{"compound": "LaNi8PrRu2 (102)", "space_group": "Pmma, no. 51", "method": "r2SCAN meta-GGA", "surface energy σ [J m-2]": 1.9}
{"compound": "GeOs4Te7", "space_group": "R3", "system": "(12-32) surface", "method": "r2SCAN meta-GGA", "surface energy σ [J m-2]": 1.0}